DFT results

Task: estimate the r²SCAN-D4//ωB97X-D3(BJ) result for the dissociation of GeH₂Cl₂ into GeH₂Cl and Cl in the gas phase (remark: not checked against measurements).
Answer: BDE(0 K) 4.02 eV

Task: estimate the r²SCAN+rVV10 result for the reaction O-H* + SiPh(OMe)3 → O-SiPh(OMe)2* + MeOH (first ligand exchange) on hydroxylated alpha-Al₂O₃ (0001) surface with 15.3 bridging OH groups per square nanometre (in-plane supercell area 1.37 nm²) (remark: not checked against measurements).
Answer: adsorption energy prior to reaction, negative for binding -1.14 eV, reaction energy from separated reactants to separated products -0.53 eV, E_rxn at the most stable site found (separated products vs. separated reactants) -0.74 eV, reaction energy from separated reactants to adsorbed products, before desorption -1.32 eV and E_des of the gaseous product 0.79 eV

Task: estimate the DFT-LDA result for wurtzite AlN containing 8.33 at.% boron relative to total cations ((0001)-oriented film at -1% biaxial strain, single Al₄₄B₄N₄₈ special quasirandom structure) (remark: not checked against measurements).
Answer: a-axis lattice parameter 3.015 angstrom and cell length c 4.905 angstrom

Task: estimate the r²SCAN+rVV10 result for a shorted ferroelectric capacitor with P4mm BaTiO₃(001) meeting the terminal Co plane of CoAl(001) at both interfaces (16 cation planes thick, ending in TiO2 below and BaO above, CsCl-type CoAl strained to fit the film, abrupt single-domain model, polarized toward the top interface, planes counted from the interface that the polarization points away from) (remark: not checked against measurements).
Answer: out-of-plane polar displacement of cations relative to anions in cation layer 13 0.10 angstrom, out-of-plane polar displacement of cations relative to anions in cation layer 14 0.07 angstrom, out-of-plane polar displacement of cations relative to anions in cation layer 15 0.12 angstrom and out-of-plane polar displacement of cations relative to anions in cation layer 16 -0.08 angstrom

Q: What does r²SCAN on HSE06 geometries give for C replacing O adjacent to Mg replacing Si in α-quartz silicon(IV) oxide (charge 0, spin 1, about C1 symmetry, nucleus: C with 1 O at 1.35 Å and 1 Si at 1.84 Å, part of the defect and with the most spin) (remark: the ground state is unsure; in a test radical the isotropic part was over 25% off the all-electron value)?
A: The ¹³C Fermi contact term a is 253 MHz and the axial component b of the carbon-13 hyperfine tensor (A∥ = a + 2b) is -40.1 MHz.

Q: What does PBE0-D3(BJ) give for the gas-phase reaction InEt2(hmds) → InHEt(hmds) + C2H4 (hmds: bis(trimethylsilyl)amido)?
A: The absolute wavenumber of the transition state's imaginary normal mode is 895 cm^-1, the breaking C-H bond length in the transition state is 1.666 angstrom, the breaking In-C bond length in the transition state is 2.366 angstrom and the interatomic distance between indium and hydrogen in the transition state, for the bond that forms is 1.875 angstrom.

Q: What does DFT (r2SCAN) give for an O atom (bonded to 2 In, 1 Ga and 1 Zn; 3.28 Å from the defect) at an O vacancy holding one H (charge -1; as H on metal; the missing O was bonded to 2 In and 1 Ga; nearest metals In at 1.9 Å, In at 2.5 Å, Ga at 3.1 Å, Ga at 3.7 Å and Ga at 3.8 Å) in amorphous InGaZnO₄ (a-InGaZnO₄) (remark: such values missed their lab check; a learned potential made the glass; it may ionize in a larger cell; metals trap two of the electrons, and in HSE06 such forms are almost never as stable as charge +1; the sign means little, as η is near 1)?
A: The oxygen-17 quadrupolar coupling C_Q is -2.91 MHz and the asymmetry parameter η of the electric field gradient tensor is 0.92.

Q: What does DFT (r2SCAN) give for the bcc Ta(110) / C54 TiSi2(001) junction (stack reads bottom to top, 10-to-4 surface-cell matching with strain ≤ 0.9%, crystal-to-crystal rotation of close-packed rows 4°, lattice constants a < b < c) (remark: an idealized interface)?
A: The net sheet charge density of the lower Ta (Bader partitioning) is 2.3 e/nm² and the net Bader charge per unit area on the top TiSi₂ is -2.3 e/nm².

Q: What does hybrid DFT (HSE06) give for a Sn monovacancy in rutile tin(IV) oxide [P4₂/mnm, No. 136] (charge -3, spin 1/2, about C1 symmetry, nucleus: Sn with 6 O at 2.01 to 2.08 Å, 2.06 Å from the atom with the most spin) (remark: the isotropic part lacks core polarization)?
A: The principal ¹¹⁹Sn hyperfine coupling constant of smallest magnitude is 233 MHz, the ¹¹⁹Sn hyperfine A-tensor eigenvalue with the second-largest absolute value is 241 MHz and the tin-119 hyperfine tensor eigenvalue with the largest absolute value is 253 MHz.

Q: What does HSE06-D3(BJ)//r²SCAN+rVV10 give for a neutral C atom on Si's site in Si(001)-(2×1)-H surface with the in-plane lattice strained −3.0% from its unstrained value (in-plane supercell area 2.22 nm²) (remark: r2SCAN+rVV10 missed its lab check)?
A: The E(layer 6) − E(layer 9) is -0.04 eV.

Task: estimate the RPBE//rev-vdW-DF2 result for the reaction RuCp2* → Ru(Cp)* + (Cp)* on Ru(0001) precovered with 5.0 O per nm² (1.59 nm² cell) (remark: DFT didn't follow the whole path).
Answer: energy of the activated complex relative to the reactant in the gas phase 2.22 eV

Q: What does rev-vdW-DF2 give for pyridine adsorbed on bare RuO2(110) (molecularly adsorbed at 0.85 per nm²) (remark: the same calculation in r2SCAN+rVV10 missed its lab check)?
A: The energy of adsorption, negative when adsorption is favorable is -1.97 eV.

Q: What does PBE0-D3(BJ) on r²SCAN+rVV10 geometries give for one HCl molecule in CH₂-bridged OSG (SiCOH) with CH₂ at 25% of the bridging sites (modeled as Si₃₂C₁₆O₄₈H₃₂) (at the bottleneck of one simulation cell, centered 1.45 Å from the nearest atom of the unperturbed glass, shortest guest–host contact H···O 1.93 Å) (remark: not checked against measurements; the glass is a bond-switching model; what the saddle joins is unconfirmed; a lower path may be missing; the top is approximate, as no saddle converged)?
A: The energy barrier for permeation from the gas phase to the highest saddle point on the most favourable path through the glass is 0.47 eV and the energy barrier for diffusion along the easiest path through the glass (highest point minus lowest-energy site) is 1.01 eV.

Q: What does ωB97X-D3(BJ) give for gaseous Si(NH2)3(OCH3)?
A: The permanent electric dipole moment (μ) is 1.19 D.

Task: estimate the harmonic transition-state theory on optB88-vdW//rev-vdW-DF2 result for the reaction AlH3(N(CH3)3)* → AlH3* + N(CH3)3* on Al-terminated θ-CuAl2(001) precovered with 15.7 Al per nm² (slab cell with a surface area of 1.46 nm²) (remark: the same calculation in rev-vdW-DF2 missed its lab check on clean surfaces' barriers; the barrier may be too high, as the path starts above the reactants' lowest state; only an estimate, as no saddle converged; may be too fast, as any rise to the separated fragments isn't counted).
Answer: log10 k_fwd (s⁻¹) at 200 °C 4.4, log10 k_fwd (s⁻¹) at 300 °C 5.9, log10 k_fwd (s⁻¹) at 400 °C 7.0 and log10 of the reactive uptake coefficient per gas-surface collision at T = 300 °C -1.7

Task: estimate the RPBE//rev-vdW-DF2 result for H transfer to the surface, SiHOC(CH₃)(CHC(CH₃)(O))* → SiOC(CH₃)(CHC(CH₃)(O))* + H*, on Co/Si-terminated CoSi(100).
Answer: activation energy from the adsorbed reactant 0.41 eV

Q: What does ωB97M-V/C-PCM//B3LYP-D4 give for the Si–O bond-breaking step in the wet etching of SiO₂ (modeled by the Si(OH)₂F-OSi(OH)₃ cluster) by aqueous HO₂⁻ with retention of the etchant's O–O bond (3 additional explicit water molecules, 1 M etchant, associative mechanism) (remark: this method missed its lab check)?
A: The ΔG_RC relative to isolated reactants (T = 25 °C) is -39.8 kJ/mol, the Gibbs free energy of the first transition state (Si-O bond formation) relative to the separated reactants at 25 °C is -11.1 kJ/mol, the free energy of the adduct intermediate relative to the isolated reactants at 25 °C is -36.5 kJ/mol, the G_rel(TS2) at 25 °C (Si–O bond rupture, isolated reactants = 0) is 13.3 kJ/mol and the Gibbs free energy of the product complex relative to the separated reactants at 25 °C is -29.5 kJ/mol.

Q: What does DFT (r2SCAN) give for H interstitial in amorphous In-Zn-O (In:Zn = 1:5) (150-atom cell, configuration 2, Fermi energy at the conduction band edge, ½H₂ reference) (remark: a learned potential made the glass; not checked against measurements)?
A: The defect formation energy at the lowest-energy site, q = +1 is -1.43 eV and the lowest formation energy over sites at charge -1, considering only hydride configurations at -1 is 1.33 eV.

Task: estimate the ωB97M-V/C-PCM//B3LYP-D4 result for hydrolysis of the Si–N bond in the silicon nitride cluster model Si(NHSiH₃)(NH₂)₂-NH₂ by water in aqueous solution (associative pathway in pure water, 3 extra explicit H2O) (remark: this method missed its lab check; in ωB97M-V/SMD it lies below a neighboring minimum, so is no barrier from that side).
Answer: Gibbs energy ΔG of transition state 3 (hydrogen transfer step) with respect to infinitely separated reactants at 25 °C 12.8 kJ/mol

Q: What does rev-vdW-DF2 give for ring-C6 adsorbed on Si-terminated NiSi2(111) (ring-C6: a ring of bare carbon atoms) (remark: this method missed its lab check; the surface itself rearranges)?
A: The ΔE_form (ref. CH₄(g) and H₂(g)) is 13.80 eV.

Task: estimate the DFT (PBEsol) result for rutile TiO2 with 2 Ga for Ti and 1 O vacancy in 8 formula units (lowest arrangement found, stress-free, space group P1, the ideal rutile cell's axes a ≤ b) (remark: not checked against measurements; functionals disagree on whether it's polar; the cell is polar, so this may be a frozen ferroelectric's response; undoped rutile TiO2 comes out much too soft; includes local shifts around the defects).
Answer: P_ionic from formal oxidation states 12.9 μC cm⁻²

Task: estimate the r²SCAN ΔSCF result for the Pt interstitial in wurtzite gallium mononitride [P6₃mc, No. 186] (charge 0, atom: N with 4 Ga at 1.86 to 1.97 Å, 3.2 Å from the defect) (remark: such values missed their lab check).
Answer: N 1s BE shift vs. pristine crystal 0.20 eV, initial-state contribution to the N 1s core-level shift relative to the perfect crystal 0.32 eV and screening contribution to the N 1s binding-energy shift with respect to the pristine crystal -0.12 eV

Q: What does HSE06 on r²SCAN geometries give for an O atom (bonded to 2 In and 1 Ga; 2.33 Å from the defect) at an O vacancy (charge +2; the missing O was bonded to 3 In and 1 Ga; nearest metals In at 2.2 Å, Ga at 2.3 Å, In at 2.3 Å, In at 2.8 Å and Ga at 3.1 Å) in amorphous In-Ga-O with In:Ga = 3:1 (remark: such values missed their lab check; a learned potential made the glass)?
A: The oxygen-17 quadrupolar coupling C_Q is 5.59 MHz.

Task: estimate the transition-state theory on HSE06-D3(BJ)//r²SCAN+rVV10 result for the reaction Ge-H* + HfCl4 → Ge-HfCl3* + HCl (ligand exchange on a hydrogen-ended surface) on Ge(111):H with one H bonded to each outermost Ge (in-plane supercell area 1.25 nm²) (remark: not checked against measurements).
Answer: log10(rate/s⁻¹) per free site from the gas at 1 Torr, 100 °C -13.6, log10(rate/s⁻¹) per free site from the gas at 1 Torr, 200 °C -10.4, log10(rate/s⁻¹) per free site from the gas at 1 Torr, 300 °C -8.3, log10(rate/s⁻¹) per free site from the gas at 1 Torr, 400 °C -6.8, log10 k_ads→TS (k in s⁻¹) at 100 °C -10.2 and log10 k_ads→TS (k in s⁻¹) at 200 °C -5.4

Task: estimate the PBE0-D3(BJ)//ωB97X-D3(BJ) result for the gas-phase ion-pair formation e⁻ + MoCl5(SMe2) → MoCl5⁻ + Me2S⁺ + e⁻ (remark: not checked against measurements).
Answer: thermochemical threshold at 0 K 5.25 eV

Q: What does RPBE on rescaled r²SCAN geometries give for an isolated [21̄1̄0] wire in vacuum, 0.47 nm in diameter, of dipalladium silicide [P6̄2m, No. 189] (8 atoms/cell, cell formula Pd₅Si₃) (remark: this method missed its lab check on elements' work functions; partly reconstructed from the ideal cut)?
A: The work function is 4.04 eV.

Q: What does binary-encounter-Bethe (BEB) theory on Hartree-Fock orbitals with an ωB97M-V threshold give for gaseous Te(SMe)2 (name: bis(methanethiolato)tellurium) (remark: not checked against measurements)?
A: The total electron-impact ionization cross section at 70 eV is 18.2 Å², the total electron-impact ionization cross section at 100 eV is 17.0 Å², the total electron-impact ionization cross section at 200 eV is 12.7 Å², the total electron-impact ionization cross section at 500 eV is 7.14 Å² and the total electron-impact ionization cross section at 1000 eV is 4.25 Å².

Task: estimate the hybrid DFT (HSE06) result for Ge on Zr's site in monoclinic ZrO2 [P21/c] (charge -1, spin 1/2, about C1 symmetry, nucleus: O with 1 Ge at 1.84 Å and 2 Zr at 2.10 to 2.17 Å, 1.84 Å from the atom with the most spin) (remark: this charge is never the stable one).
Answer: a_iso(¹⁷O) -63.2 MHz, anisotropic ¹⁷O hyperfine coupling constant b (A∥ = a + 2b) -13.0 MHz, ¹⁷O quadrupole coupling constant -4.67 MHz, η_Q 0.32, local spin population from Voronoi analysis 0.079 electrons and N_s↑ − N_s↓ in the atom's PAW sphere 0.007 electrons

Task: estimate the r²SCAN+rVV10 result for a parallel bilayer of PtSe2 on HfSe2 with its upper layer shifted 7/12 of the cell's long diagonal from AbC CaB stacking (sites lettered from the bottom, anions in capitals, strained to a common lattice, AbC AbC is at 1/3) (remark: not checked against measurements).
Answer: E − E(AbC AbC) 24.66 meV per unit cell, interlayer distance between facing atomic planes 3.239 angstrom and dipole potential step (upper vacuum relative to lower vacuum) -24.9 mV

Task: estimate the RPBE//r²SCAN+rVV10 result for the etch step (*Si)SiF3 + H2O(g) → *SiH + SiF3(OH)(g) (H2O breaking the last Si-Si back bond; once the site has reacted with 2 F2) on Si(111) with a monolayer of F (one on each outermost Si atom) (A_cell = 1.15 nm²) (remark: not checked against measurements; an adsorbed atom starts beneath the surface; may include the relief of strain in an etched pit; other bonds change too).
Answer: reaction energy from separated reactants to separated products -2.05 eV, reaction energy from separated reactants to adsorbed products -1.85 eV and desorption energy of the gas-phase product -0.20 eV

Q: What does transition-state theory on optB88-vdW//r²SCAN+rVV10 give for the reaction Ru(chd)(CO)3 → Ru(chd)(CO)2* + CO (Ru(chd)(CO)3 = tricarbonyl(1,3-cyclohexadiene)ruthenium) on Cu₂O(100) with 5.6 bridging OH/nm² (model of native copper oxide) (1.43 nm² slab cell, gas phase at 10 Pa) (remark: r2SCAN+rVV10 missed its lab check on sticking probabilities)?
A: The Arrhenius activation energy for reaction from the adsorbed state (250 °C) is 1.15 eV, the decadic logarithm of the rate coefficient in s⁻¹ for reaction out of the adsorbed state at 250 °C is 1.0, the log10 k_r (reverse reaction, k_r in s⁻¹) at 250 °C is 10.0 and the log10 of the reactive sticking probability at 250 °C is -10.0.

Q: What does DFT (r2SCAN) give for an O atom (bonded to 2 In, 1 Ga and 1 Zn; 2.95 Å from the defect) at an O vacancy (charge +2; the missing O was bonded to 2 In and 1 Zn; nearest metals Zn at 2.2 Å, In at 2.3 Å, In at 2.7 Å, Zn at 3.2 Å and In at 3.3 Å) in a-InGaZnO (In:Ga:Zn = 5:1:3) (remark: such values missed their lab check; a learned potential made the glass)?
A: The oxygen-17 quadrupolar coupling C_Q is 2.92 MHz and the asymmetry parameter η of the electric field gradient tensor is 0.35.